| compound | space group | case | theory | remark | result |
|---|---|---|---|---|---|
| amorphous InGa$_3$Zn$_2$O$_8$ with an amorphous Al$_2$O$_3$ overlayer | - | Ga vacancy with added 2 H (charge -1; 2.4 Å into the amorphous InGa3Zn2O8 from the interface; nearest its centre are H at 1.2 Å, H at 1.3 Å and O at 1.6 Å) in a stack | PBEsol on HSE06 geometries | atoms' shifts narrowly missed their lab check; one small model of the interface; includes a wider rearrangement of the stack | defect-induced initial-state ΔE$_B$(O 1s) for one atom at a distance of 1.6 Å from the defect center 0.06 eV; defect-induced ΔE$_B$(O 1s) (initial state, one atom 1.9 Å from the defect center, lower of 2 distinct values there) -0.59 eV; defect-induced initial-state O 1s binding-energy shift for one atom 1.9 Å from the defect center (higher-valued of 2 site types at that distance) 0.00 eV; defect-induced initial-state ΔE$_B$(Zn 2p) for one atom at a distance of 2.3 Å from the defect center -0.54 eV; defect-induced initial-state ΔE$_B$(Ga 2p) for one atom at a distance of 2.6 Å from the defect center -0.27 eV; defect-induced initial-state ΔE$_B$(O 1s) for one atom at a distance of 2.6 Å from the defect center -0.37 eV |
| SiMe3(NHSiMe3) adsorbed on amorphous SiO2 with 4.1 F per nm² | - | coverage 0.69 per nm², intact | r²SCAN+rVV10 | one small patch, and a learned potential made the glass; the surface is metastable, as it has a lower form | total Bader charge summed over the adsorbate atoms, net of nuclear charge 0.05 e; change in vacuum level on adsorption -0.13 eV |
| tetragonal yttrium iridium silicide (YIr$_2$Si$_2$) | I4/mmm, no. 139 | - | TASK | not checked against measurements | total Fermi surface area, summed over both spins 17.7 Å⁻²; average carrier speed at the Fermi level 7.50 ×10⁵ m/s; density of states at the Fermi level 0.329 states/(eV atom) |
| pristine Mo(110) | - | reaction MoCl5 → MoCl4* + Cl* at a full inhibitor layer of butylphosphonic acid (bound by BuPO3H2 → PC4H10O3* + ½ H2; 5.9 per nm²), less one molecule per cell,, 1.54 nm² cell, gas at 10 Pa | transition-state theory on rev-vdW-DF2//r²SCAN+rVV10 | not checked against measurements; an unconfirmed saddle; each molecule is taken to wait as the bound ion; the adsorbed precursor is ionized, so this holds only at about one per cell; the inhibitors move aside, over an unknown barrier; the reference layer relaxed to a lower form; with estimated vibrations | E$_a$(from adsorbed state, 400 °C) in the Arrhenius rate law 1.46 eV; common logarithm of the forward reaction rate coefficient (per second, from the adsorbed state) at 400 °C 1.1; log10 of the gross forward rate per site in s⁻¹ at 400 °C, not corrected for the reverse reaction 0.7 |
| gaseous TaF | - | name: tantalum monofluoride | ωB97M-V//ωB97X-D3(BJ) | - | Ta 5d AO contribution to the excess-electron MO (optimized anion) 79 %; F 2p AO contribution to the excess-electron MO (optimized anion) 4 %; residual weight of the relaxed anion's extra-electron orbital after projecting out the occupied free-atom shells 17 %; √⟨r²⟩ of the excess-electron orbital at the anion's equilibrium structure 1.7 Å |
| reaction Rh(Me-amd)(CO)2(g) + 3 O2(g) → Rh(s) + 4 CO2(g) + 2 HCN(g) + 7/2 H2(g) | - | Me-amd: N,N'-dimethylacetamidinate | ωB97M-V with measured sublimation enthalpies | this method missed its lab check | heat of reaction at 298 K (ΔH) -11.11 eV |
| polar orthorhombic (Pca21) HfO2 with La on 6.25% of the cation sites, Gd on 6.25% of the cation sites and compensating vacancies on 3.12% of the O sites | - | stress-free, one quasi-random Hf28La2Gd2O62 cell, uniform polarization reversal with oxygen crossing the cation planes, through Pbcm | LDA | not checked against measurements | energy barrier for polarization reversal 162.5 meV per formula unit; ΔE between final and initial polarization states, E$_{final}$ − E$_{initial}$, with dopants kept on their original sites 0.6 meV per formula unit; P$_s$ = ΔP/2 along the c axis 72.7 μC cm⁻² |
| interstitial-site O at the 64° asymmetric boundary joining (8 $\bar{9}$ 1 12) and (3 2 $\bar{5}$ $\bar{1}$8) grain surfaces in Ru (hcp) | - | site ranked 99 of 159 from the most stable by a learned potential, 0.8 solute atoms per nm² | RPBE | not checked against measurements | impurity segregation energy from the most stable site in the ruthenium bulk (negative if the impurity is bound) -0.63 eV |
| a-InGaZnO$_4$ obtained at a quenching rate of 3 K ps⁻¹ | - | 12 O atoms (those within 4 Å of the defect) at an O vacancy (charge 0; the missing O was bonded to 2 In, 1 Ga and 1 Zn; nearest metals Zn at 1.5 Å, In at 1.9 Å, Ga at 2.1 Å, In at 3.0 Å and Ga at 3.6 Å) | r2SCAN | not checked against measurements; a learned potential made the glass; includes a lasting rearrangement of the glass | mean O 1s binding energy shift in the initial-state approximation, relative to the same atoms without the defect 0.03 eV |
| gaseous IrO | - | name: iridium monoxide | CCSD(T)//ωB97X-D3(BJ) | not checked against measurements; a ground state's spin is unsure | vertical IE 9.28 eV; IE_ad 9.27 eV |
| a-Si$_3$N$_4$ with 4.3 NH$_2$/nm² and 4.3 NH/nm² | - | reaction RuCpEt(CO)2 → RuC9H10O2* (in which the surface's Si-N bond parts; RuCpEt(CO)2 = dicarbonyl(cyclopentadienyl)(ethyl)ruthenium) at a full inhibitor layer of acetic acid (bound by AcOH + NH2* → C2H3O2* + NH3; 4.3 per nm²), less one molecule per cell,, 1.16 nm² cell, gas at 10 Pa | transition-state theory on r²SCAN+rVV10 | not checked against measurements; its edge-sharing tetrahedra may be unusually reactive; one patch of a glass that a learned potential made; the slab has a lower form; with estimated vibrations | E$_a$(from adsorbed state, 250 °C) in the Arrhenius rate law 1.44 eV; log₁₀ of the Arrhenius prefactor for the surface reaction starting from the adsorbed state, in s⁻¹, at 250 °C 11.1; common logarithm of the forward reaction rate coefficient (per second, from the adsorbed state) at 250 °C -2.8; base-10 logarithm of the reverse rate coefficient in s⁻¹ at 250 °C -1.2; log10 of the gross forward rate per site in s⁻¹ at 250 °C, not corrected for the reverse reaction -9.4 |
| bare CaO(100) | - | reaction Ca* + Al(CH3)3(g) → [1 Al in Ca's place, with 1 CH3 adsorbed]* + Ca(CH3)2(g) at a top Ca atom (originally bonded to 5 O), 1.37 nm² cell | ωB97M-V//r²SCAN+rVV10 | not checked against measurements | energy change of the conversion reaction 2.70 eV |
| bare W(110) | - | MoOCl4 adsorbed on a full inhibitor layer of pyridine (bound by pyridine → C5H4N* + ½ H2; 4.7 per nm²), less one molecule per cell,, 1.48 nm² cell | transition-state theory on optB88-vdW//r²SCAN+rVV10 | not checked against measurements; the inhibitors move aside, over an unknown barrier; with estimated vibrations | molecular desorption activation energy from the local Arrhenius slope at 400 °C 2.19 eV; 250 °C rate constant for desorption as the intact molecule, as log10(k/s⁻¹) -3.2; 400 °C rate constant for desorption as the intact molecule, as log10(k/s⁻¹) 1.6; 550 °C rate constant for desorption as the intact molecule, as log10(k/s⁻¹) 4.5 |
| zinc-blende CdS | - | point defect Fe$_\text{Cd}$ | DD-RSH-CAM | less sure for a partly filled d or f shell; this method missed its lab check | transition level ε(+/0) measured from the VBM 1.14 eV; donor ionization energy (+/0) 1.54 eV |
| amorphous oxide of In and Zn in the atomic ratio 1:3 | - | O atom (bonded to 4 Zn; 2.95 Å from the defect) at an O vacancy holding one H (charge +1; as H on metal; the missing O was bonded to 1 In and 3 Zn; nearest metals Zn at 1.9 Å, Zn at 2.0 Å, In at 2.3 Å, Zn at 2.4 Å and Zn at 3.1 Å) | LAK on r²SCAN geometries | such values missed their lab check; a learned potential made the glass | C_Q(¹⁷O) -1.75 MHz |
| NiCl$_2$(10$\bar{1}$4) with one added NiCl$_2$ unit | - | reaction Ni(CH3)2* → Ni(CH3)2(g) at the added Ni atom (originally bonded to 4 Cl), 1.44 nm² cell | HSE06-D3(BJ)//r²SCAN+rVV10 | not checked against measurements; another spin state is close in energy | E$_{des}$ of the etch product 1.55 eV |